Compound & Symmetry & System & Method & D$_{calc}$ [g/cm^3] & Cell length a [Å] & Unit cell dimension c [Å] & Mean interatomic distance between gold and its 12 nearest neighbouring atoms [Å] & Mean interatomic distance between silver and its 12 nearest neighbouring atoms [Å] \\
\hline
AgAu & P4/mmm, No. 123 & 1:1 superlattice & DFT (PBEsol) & 15.11 & 2.843 & 4.145 & 2.873 & 2.873 \\